First-principles data

r2SCAN+rVV10 predicts that ordered Hf$_{0.875}$Zr$_{0.125}$O$_{2}$ (I-4m2, no. 119) has a K$_{0}$ of 208 GPa.
DFT-r2SCAN predicts that InN has a K$_{0}$ of 140 GPa. In the lab, it shows a bulk modulus of 125.5 GPa (wurtzite, X-ray diffraction).